Computed values

With SCAN, we obtain for rhombohedral CoPdSi4 (space group R-3m) a density of states within about 0.4 eV of the Fermi energy of 0.215 states/eV per atom.

Calculations on Ti3Ta2NbC6 (space group P3m1) (+0.8% biaxial strain in the (0001) plane) with PBE yield a density of states within about 0.4 eV of the Fermi energy of 0.289 states/eV per atom.

With PBE, we obtain for Ga4Al2N5P (space group P3m1) (+2.4% biaxial strain in the (0001) plane, other dimensions held) a density of states within about 0.4 eV of the Fermi energy of 0.042 states/eV per atom, an energy difference ΔE with respect to the unstrained lattice of 15.31 meV/atom and an average in-plane stress (tensile positive) of 7.745 GPa.

With PBEsol, we obtain for rhombohedral Ga4C (space group R-3m) a density of states within about 0.4 eV of the Fermi energy of 0.253 states/eV per atom.